LAK gives orthorhombic Cs₃RbSe₂ [#72] (remark: doubtful: it includes the strain energy of another functional's geometry) an energy relative to the P-4m2 order of -4.362 meV/atom.
HSE06 gives tetragonal CsK₃S₂ [#122] an energy relative to the P-4m2 order of -3.947 meV/atom.
LDA predicts that orthorhombic Pt₂NiAl₃ [#69] (remark: doubtful: it includes the strain energy of another functional's geometry) has an energy relative to the P-4m2 order of 29.69 meV/atom.
vdW-DF2 gives tetragonal In₄PAsSb₂ [#121] (remark: doubtful: it includes the strain energy of another functional's geometry) an energy relative to the P-4m2 order of -4.227 meV/atom.
PBEsol predicts that orthorhombic HgCdSeTe [#25] (Pmm2 ordered phase, 67% dissimilar pairs) has an energy relative to the P-4m2 order of 2.733 meV/atom.
BLYP predicts that Mg4SSe2Te [C2] (remark: doubtful: it includes the strain energy of another functional's geometry) has an energy relative to the P-4m2 order of -1.301 meV/atom.
r²SCAN gives orthorhombic Mn₂IrCo₂PdAl₂ [#74] (remark: doubtful: it includes the strain energy of another functional's geometry) an energy relative to the P-4m2 order of 38.66 meV/atom.
PBEsol gives monoclinic Cs₂BaCdAs₂ [#5] an energy relative to the P-4m2 order of 2.590 meV/atom.
revPBE0 gives monoclinic Hg₄SSe₂Te [#5] (remark: doubtful: it includes the strain energy of another functional's geometry) an energy relative to the P-4m2 order of 0.592 meV/atom.
HSE06 gives monoclinic La₂RhPdB₂N₂ [#5] (remark: doubtful: it includes the strain energy of another functional's geometry) an energy relative to the P-4m2 order of -8.735 meV/atom.
B3LYP gives monoclinic Cd₄S₂SeTe [#5] (remark: doubtful: it includes the strain energy of another functional's geometry) an energy relative to the P-4m2 order of -4.246 meV/atom.
PBEsol predicts that Rb2CaMgSb2 [I4mm] has an energy relative to the P-4m2 order of 8.837 meV/atom.
BEEF-vdW predicts that orthorhombic Ta₂OsIr₂NiZn₂ [#21] (C222-ordered) (remark: doubtful: it includes the strain energy of another functional's geometry) has an energy relative to the P-4m2 order of 6.394 meV/atom.
r²SCAN gives tetragonal Ga₃BP₄ [#115] (Pmm2-ordered) an energy relative to the P-4m2 order of -0.003 meV/atom.
r²SCAN gives tetragonal Ti₂CrCoPt₂Al₂ [#99] (remark: doubtful: it includes the strain energy of another functional's geometry) an energy relative to the P-4m2 order of 81.30 meV/atom.
BEEF-vdW gives orthorhombic Mn₂IrCo₂PdGa₂ [#42] (remark: doubtful: it includes the strain energy of another functional's geometry) an energy relative to the P-4m2 order of 40.33 meV/atom.
PET-OMAD-S (machine-learned potential) gives tetragonal Ga₄NPAs₂ [#121] an energy relative to the P-4m2 order of -5.979 meV/atom.
RPA@r2SCAN gives tetragonal NiSiP₂ [#115] (C222-ordered) an energy relative to the P-4m2 order of -0.346 meV/atom.